Ru4MnSc3 [P4/mmm]; DFT (r2SCAN); field gradient Vzz (Mn): -0.76 ×10²¹ V/m²; field gradient's asymmetry (Mn): 0.47; quadrupole coupling size (Mn): 6.09 MHz; highest NQR line (Mn): 1.76 MHz